First-principles data

formula  symmetry  method  result
hexagonal Ag2SnTe2  P63/mmc  r2SCAN+rVV10  energy relative to the most stable decomposition products 39 meV/atom
orthorhombic MnFe2P6  Pnnm  GGA-PBE  energy relative to the most stable decomposition products 19 meV/atom; density of states at the Fermi level 0.28 per eV per atom